At the ωB97M-V//ωB97X-D3(BJ) level, removal of one neutral hydrogen atom from gaseous CF3CH2I⁻ to leave CF3CHI⁻ (parent molecule: 1,1,1-trifluoro-2-iodoethane) (remark: not checked against measurements) shows a D(0 K) of 3.30 eV.
According to ωB97M-V//ωB97X-D3(BJ), the gas-phase dissociation InH(OtBu)⁺ → InH + OtBu⁺ (rearranged) (remark: not checked against measurements) has a D(0 K) of 1.08 eV.
At the ωB97M-V//ωB97X-D3(BJ) level, the gas-phase dissociation AlOCl⁻ → AlCl⁻ + O (remark: not checked against measurements) shows a D(0 K) of 5.78 eV.
At the ωB97M-V//ωB97X-D3(BJ) level, the gas-phase dissociation SnMe(OMe)⁻ → Sn(OMe) + CH3⁻ (remark: not checked against measurements) shows a D(0 K) of 3.10 eV.